Al$_5$Ga$_3$P$_2$Sb$_6$ (Pm)
functional: HSE
remark: doubtful: it includes the strain energy of another functional's geometry
energy of mixing from Ga4PSb3 and Al4PSb3 in the R3m structure: 8.523 meV/atom